{"formula": "clean AlN(10-10) surface", "case": "etch step *Al + *NH2 + HCl(g) → *Al-Cl + NH3(g) (HCl turning NH2 into NH3; once the site has reacted with 2 HCl), 0.93 nm² cell", "xc": "r2SCAN+rVV10", "dipole moment change Δμ_z per cell (z pointing out of the surface, after minus before the step, any volatile product removed) [e Å]": -0.22}
{"formula": "I-Si(100) surface (2×1, 1 I on each dimer atom)", "case": "etch step (*Si)2(*SiI)SiI + H2O(g) + H2O(g) → (*Si)2(*SiI)Si(OH) + HI(g) + H2O(g) (H2O replacing I, with a second H2O as the proton's relay), 1.18 nm² cell", "xc": "r2SCAN+rVV10", "remark": "includes the strain of a crowded layer", "Δμ_z per cell (TS − initial surface, z pointing out of the surface) [e Å]": -0.17, "Hirshfeld atomic charge q(Si) of the reacting atom at the TS [e]": 0.14, "Hirshfeld atomic charge q(I) of the reacting atom at the TS [e]": -0.31, "dipole moment change Δμ_z per cell (z pointing out of the surface, after minus before the step, any volatile product removed) [e Å]": 0.01}
{"formula": "OH-terminated α-cristobalite SiO₂(101) with 4.9 OH nm⁻² as single silanols", "case": "reaction O-H* + Si2Cl6 + NH3 → O-Si(SiCl3)Cl2* + NH3·HCl (first ligand exchange; SiCl3 = trichlorosilyl), 1.63 nm² cell", "xc": "r2SCAN+rVV10", "remark": "the saddle covers only part of the step", "change in the supercell dipole moment along the outward surface normal from the pre-reaction surface to the TS [e Å]": 0.06, "Hirshfeld atomic charge q of the O reaction center at the transition state [e]": -0.32, "Hirshfeld atomic charge q of the H reaction center at the transition state [e]": 0.09, "Hirshfeld atomic charge q of the Si reaction center at the transition state [e]": 0.29, "Hirshfeld atomic charge q of the Cl reaction center at the transition state [e]": -0.04}